Task: estimate the PBEsol result for Rh on Si's site in diamond cubic Si (Fd-3m) (charge +1) (remark: from a small supercell, whose images affect the defect strongly).
Answer: distance from Rh to Si (the 4 nearest Si) 2.32 Å and stretching force constant between Rh and Si (the 4 nearest Si) 8.4 eV/Å²